- interface between Al- and Al2-terminated θ-CuAl2(110) slabs with 8.2 interfacial F atoms per nm², stacking from bottom to top, close-packed rows parallel: PBEsol + Landauer transport (remark: the same calculation in r2SCAN missed its lab check on sharp joins of pure metals; an idealized interface) Sharvin-corrected specific resistance 1.13 fΩ m², average electron reflection coefficient 51.0 %, Landauer–Büttiker conductance per unit area 0.4526 ×10¹⁵ S/m²
- interstitially incorporated Rh in amorphous Ru70Ta30, inserted into the largest voids, then relaxed, average over sites: PBEsol on r2SCAN geometries (remark: not checked against measurements; a learned potential made the glass) heat of solution relative to bulk Rh -0.33 eV
- gaseous ZnH(SH)⁺, doublet, cation of: hydrido(sulfanyl)zinc: ωB97X-D3(BJ) Zn(center)–H(ligand) distance 1.511 Å, distance between Zn and S 2.350 Å, θ_H-Zn-S 180 °
- the C11b MoSi2(110) / 11.3 F atoms per nm² / C11b MoSi2(110) junction, listed from the bottom up, close-packed rows parallel: r²SCAN (remark: this method missed its lab check; an idealized interface; the parted faces rebuild) W_sep,min 0.36 J/m2
- silicon, point defect Fe_Si, net spin moment: 4 μB for charge 0, 5 μB for charge -1: HSE06 (remark: the spin is unsure; such energies were too low in their lab check) photon energy of vertical emission on electron capture at charge 0, if radiative 0.66 eV, optical ionization energy (vertical) for electron detrapping from charge -1 0.82 eV, photon energy of vertical emission on hole capture at charge -1, if radiative 0.32 eV, Franck-Condon photoionization energy for hole release from charge 0 0.48 eV
- polar o-Hf0.5Zr0.5O2 with 25% of the cations replaced by Ti, stress-free, single Hf12Zr12Ti8O64 special quasirandom structure, collective polarization reversal through the nonpolar tetragonal intermediate: PBEsol (remark: the same calculation in r2SCAN+rVV10 missed its lab check; the tetragonal structure is no minimum here, so the path may pass by others; real films switch at far lower fields) intrinsic coercive field for forward switching, from the steepest slope of the energy path 10.5 MV/cm, intrinsic switching field from the maximum slope of the energy path, backward 6.2 MV/cm
- amorphous oxide of In and Ga in the atomic ratio 3:1, O atom (bonded to 3 In and 1 Ga at 1.89 to 2.27 Å), undefected host, quenched structure no. 1: HSE06 on r2SCAN geometries (remark: such values missed their lab check; a learned potential made the glass) electric quadrupole coupling constant C_Q of the O-17 nucleus 2.96 MHz
- fluorosilicate glass (SiOF) with 7% F (modelled as Si36F8O68), one Ar atom: transition-state theory on r2SCAN+rVV10 (remark: not checked against measurements; the glass is a bond-switching model; uncertain by an order of magnitude or more; a real film may be far more permeable) log10 permeability in mol/(m s Pa) at 200 °C (dilute-gas limit, median of 5 cells) -21.0, log10 permeability in mol/(m s Pa) at 400 °C (dilute-gas limit, median of 5 cells) -18.9, log10 permeability in mol/(m s Pa) at 900 °C (dilute-gas limit, median of 5 cells) -16.7
- formation of the [NiCl2(OH)(H2O)3]⁻ anion by H⁺ release from aqueous [NiCl2(H2O)4]: LC-ωPBE-D3(BJ)/SMD//B3LYP-D4 with no outer waters and a literature proton hydration energy (remark: the same calculation in ωB97M-V/SMD missed its lab check; the method's mean absolute error on like measurements is 4.1 log units) pKa value at 25 °C 16.3
- non-crystalline In–Ga–Zn oxide with [In]:[Ga]:[Zn] = 2:1:1, O atom (bonded to 1 In and 2 Ga; 3.68 Å from the defect) at an O vacancy holding one H (charge -1; as H on metal; the missing O was bonded to 1 In, 1 Ga and 2 Zn; nearest metals In at 1.8 Å, Zn at 2.0 Å, Zn at 2.3 Å, Ga at 2.7 Å and Ga at 3.5 Å): r²SCAN (remark: not checked against measurements; a learned potential made the glass; it may ionize in a larger cell; metals trap two of the electrons, and in HSE06 such forms are almost never as stable as charge +1; without the cell's charged background, about 0.2 eV higher per unit of positive charge; with the core hole its sign may differ) O 1s BE shift (initial state only) vs. mean O BE of the defect-free film -0.29 eV, initial-state chemical shift of the O 1s XPS binding energy from the same atom's defect-free value -0.39 eV
- As_Al defect 4.9 Å beneath the Al/Sc-terminated (111) surface of Al3Sc: RPBE on rescaled rev-vdW-DF2 geometries (remark: the same calculation in rev-vdW-DF2 missed its lab check on pure metals) E_form(As_Al) with respect to AsH3(g) − 3/2 H2(g) and solid Al -0.33 eV
- single Rh adatom at an A-type step on Rh(111) with 50% In in the edge row, at every other site: transition-state theory on r2SCAN+rVV10 with PBEsol's prefactor (remark: this method missed its lab check on barriers; the program warned about an electronic state; the slab's magnetism may be an artefact; the added element's arrangement is assumed; the prefactor is assumed, and may be tenfold off; only a scale, as the barrier is under 3 kT) exchange rate per path for step descent at 400 °C 1.7e+11 s⁻¹
- an isolated pair of neutral Ne and Y atoms, lowest electronic state found, positive if the Y end is positive: scalar-relativistic r2SCAN dipole moment at a separation of 1.1 Å -0.97 D, dipole moment at a separation of 1.2 Å -1.21 D, dipole moment at a separation of 1.3 Å -1.31 D, dipole moment at a separation of 1.4 Å -1.38 D, dipole moment at a separation of 1.5 Å -1.48 D, dipole moment at a separation of 1.6 Å -1.61 D
- ferroelectric orthorhombic (Pca2_1) HfO2 with 3.12% uncompensated oxygen vacancies (per O site), (111) film at -2% biaxial strain, Hf32O62 cell, uniform polarization reversal through the tetragonal structure: PBEsol (remark: not checked against measurements) polarization switching barrier 65.0 meV per formula unit, ΔE between final and initial polarization states, E_final − E_initial, with dopants kept on their original sites -1.2 meV per formula unit, spontaneous polarisation along c, taken as half the switched charge 59.9 μC cm⁻²
- vitreous Zr2Al2O7, one He atom, site of lowest insertion energy in one supercell, nearest atom of the unperturbed glass 2.54 Å from its center, tightest contact He–O 2.57 Å: r2SCAN+rVV10 (remark: not checked against measurements; a learned potential made the glass) solution energy (relative to the free gas, negative if bound) 0.16 eV, ZPE correction to E_sol 0.05 eV
- bare Cu(111), surface Cu atom (bonded to 9 Cu, and to Ge of the adsorbate; level with the adsorbate-free surface's top heavy atom; one of 2 alike) beside intact adsorbed Ge2H6, coverage 1.14 per nm²: PBEsol ΔSCF on r2SCAN+rVV10 geometries (remark: its lab check passed, but had no case like this; partly dissociated, with a bond stretched by over 18%; at best metastable, as a reacted form is lower) binding energy E_b of the copper 2p3/2 level with respect to the Fermi energy after calibration to one experimental line 932.62 eV, Cu 2p3/2 chemical shift referenced to the substrate's own Cu 2p3/2 line -0.19 eV
- reaction in water in which H2O2, acting with the F⁻ anion, oxidizes the Si–Ge bond of SiH2(GeH3)-GeH3 (a molecular model of SiGe), 3 more explicit waters, c(etchant) = 1 mol/L, etchant preassembled, oxidation in multiple steps: B3LYP-D4/C-PCM (remark: this method missed its lab check; ωB97M-V's barriers for Ge and SiGe are far above those from measured etch rates) free energy rise between the two structures that determine the ωB97M-V barrier (25 °C) 102.9 kJ/mol
- gas-phase dissociation C2H3F → CH2=CF + H, parent molecule: fluoroethylene: B2GP-PLYP-D3(BJ)//ωB97X-D3(BJ) (remark: not checked against measurements) bond cleavage energy at 0 K 4.73 eV
- OH-terminated amorphous SiO2 (4.1 OH nm⁻²), N atom (in C6H16NSi; bonded to 2 C and Si; accepting an H bond from O) of reacted SiH3(NiPr2) (split into C6H16NSi (on O) and H (on Si)), 0.69 nm⁻² coverage: HSE06 ΔSCF on r2SCAN+rVV10 geometries (remark: its lab check passed, but had no case like this; one small patch, and a learned potential made the glass; the surface is metastable, as it has a lower form; other products may be lower) N 1s binding energy (referenced to the vacuum level of the adsorbate-free surface, calibrated to one measured line) 404.36 eV
- oxygen vacancy in amorphous In–Ga–Zn–O (In:Ga:Zn = 4:1:1), E_F at CBM, ½O2 as reference state, 174-atom structure no. 2: HISS (remark: a learned potential made the glass; not checked against measurements) minimum formation energy among the sites for charge 0 2.79 eV
- bulk ZnO (P63mc) in which antimony occupies 2.78% of the zinc positions (impurity density 1.2×10²¹ cm⁻³), neutral dopants in a periodic supercell, lattice constants fixed at the undoped r2SCAN values, 3m site symmetry, without SOC: TASK on r2SCAN geometries (remark: not checked against measurements; another form is close in energy, and other methods may prefer it) E_F − E_CBM 0.796 eV
- aqueous oxidation of the Si-C bond of Si(OSiH3)3-CH3 (a cluster model of a low-k organosilicate) by peracetic acid, 1 M etchant, +3 explicit H2O, multi-step oxidation: PBE0-D3(BJ)/SMD//B3LYP-D4 (remark: this method missed its lab check) Gibbs energy change ΔG for forming the prereaction complex from the separated reactants at 25 °C 26.0 kJ/mol, G(adduct intermediate) − G(separated reactants) at 25 °C 94.7 kJ/mol, Gibbs energy of the second transition state relative to the separated reactants (C-O forms, Si-C breaks, O-O breaks and H transfer, 25 °C) 151.5 kJ/mol, ΔG_PC relative to isolated reactants (T = 25 °C) -307.6 kJ/mol
- antipolar Pbca-Hf0.5Zr0.5O2 with 6.25% of the host cations replaced by germanium, coherent with the (001) plane of the polar phase at +2% biaxial strain, in its own most stable orientation, one SQS supercell (Hf15Zr15Ge2O64): HSE06 on r2SCAN+rVV10 geometries (remark: not checked against measurements) ΔE_HOMO relative to the polar Pca2_1 film, aligned at the anions 0.19 eV, conduction band minimum relative to that of the polar Pca21 film (aligned at the anions) -0.55 eV
- 3-atom antimony nucleus on the clean distorted cubic TaN(100) surface, adsorbed without reacting with the surface: RPBE (remark: the same calculation in r2SCAN+rVV10 missed its lab check; a soft, vacancy-free slab, unlike the real crystal) energy of the heaped or upright form less the flat-lying form 1.31 eV
- Ru (0001), bare, methoxo(methyl)bis(methylcyclopentadienyl)hafnium adsorbed on a full inhibitor layer of aniline (bound by aniline → C6H6N* + ½ H2; 1.9 per nm²), less one molecule per cell,, slab cell with a surface area of 1.57 nm²: transition-state theory on r2SCAN+rVV10 (remark: not checked against measurements; with estimated vibrations) Arrhenius E_a for molecular desorption at 250 °C 1.89 eV, log10(A_des / s⁻¹) for molecular desorption at 250 °C 21.4, log10 of the rate coefficient for molecular desorption in s⁻¹ at 150 °C -1.2, log10 of the rate coefficient for molecular desorption in s⁻¹ at 250 °C 3.2, log10 of the rate coefficient for molecular desorption in s⁻¹ at 350 °C 6.1
- subsurface interstitial O under the Ru/Si-terminated CsCl-type RuSi(110) surface, the most weakly bound atom of an adsorbed layer of 5.5 O atoms/nm² (4 per cell), with the others left on the surface, most stable site 2.15 to 4.3 Å deep: r2SCAN+rVV10 on rescaled rev-vdW-DF2 geometries (remark: the same calculation in rev-vdW-DF2 missed its lab check on pure metals; the layer reconstructs the surface, and other reconstructions may be lower) energy relative to adsorbed O 3.85 eV
- F-43m phase of InP with Ge-for-P substitution at 6.25% of the P positions (doping level 1.2×10²¹ cm⁻³), periodic impurity array (q = 0), undoped r2SCAN+rVV10 latt. params., w/o SOC: HSE06 on r2SCAN geometries (remark: not checked against measurements) retained spectral weight (unfolded band, Fermi surface) 63 %, Ge-derived fraction of the band at the Fermi level E_F 16 %, projected weight of the undoped band on the atom to be replaced, at the Fermi surface 4.6 %
- gas-phase dissociation GeCl3(SMe)⁻ → GeCl2(SMe) + Cl⁻: ωB97M-V//ωB97X-D3(BJ) (remark: not checked against measurements) 0 K dissociation energy 1.82 eV
- gaseous GaH2(NH3), name: amminedihydridogallium: ωB97M-V//ωB97X-D3(BJ) weight of Ga-centered 4p orbitals in the vertical-ionization hole orbital 59 %, weight of Ga-centered 4s orbitals in the vertical-ionization hole orbital 19 %, weight of H-centered 1s orbitals in the vertical-ionization hole orbital 14 %, weight of the vertical-ionisation hole orbital outside the span of the occupied free-atom shells 7 %, r_rms of the orbital vacated on vertical ionisation 1.8 Å
- non-crystalline In–Ga–Zn oxide with [In]:[Ga]:[Zn] = 1:1:4, O atom (bonded to 1 In, 1 Ga and 2 Zn; to 2 In and 2 Zn without the defect; 2.63 Å from the defect) at interstitial H (charge -1; as a hydroxyl; nearest metals Ga at 2.5 Å, In at 2.5 Å, In at 2.6 Å, In at 2.7 Å and Zn at 2.8 Å): r²SCAN (remark: such values missed their lab check; a learned potential made the glass; it may ionize in a larger cell; metals trap two of the electrons, and in HSE06 such forms are almost never as stable as charge +1; includes a lasting rearrangement of the glass) electric quadrupole coupling constant C_Q of the O-17 nucleus -1.85 MHz, electric field gradient asymmetry parameter 0.62
- amorphous In-Zn oxide (In:Zn = 1:1), O atom (bonded to 2 In and 2 Zn; 3.53 Å from the defect) at an O vacancy (charge 0; the missing O was bonded to 1 In and 3 Zn; nearest metals Zn at 1.5 Å, Zn at 1.7 Å, Zn at 1.7 Å, Zn at 2.7 Å and In at 3.0 Å): r²SCAN (remark: not checked against measurements; a learned potential made the glass; it may ionize in a larger cell; includes a lasting rearrangement of the glass; with the core hole its sign may differ) O 1s BE shift (initial state only) vs. mean O BE of the defect-free film -0.05 eV, initial-state chemical shift of the O 1s XPS binding energy from the same atom's defect-free value -0.09 eV
- non-crystalline In–Ga–Zn oxide with [In]:[Ga]:[Zn] = 3:1:1, O atom (bonded to 3 In; 2.72 Å from the defect) at interstitial H (charge -1; as H on metal; nearest metals In at 2.0 Å, In at 2.0 Å, In at 2.8 Å, In at 2.9 Å and In at 3.0 Å): r²SCAN (remark: not checked against measurements; a learned potential made the glass; usually not the lowest form at this charge; includes a lasting rearrangement of the glass; without the cell's charged background, about 0.2 eV higher per unit of positive charge; with the core hole its sign may differ) O 1s BE shift (initial state only) vs. mean O BE of the defect-free film -0.68 eV, initial-state chemical shift of the O 1s XPS binding energy from the same atom's defect-free value -0.01 eV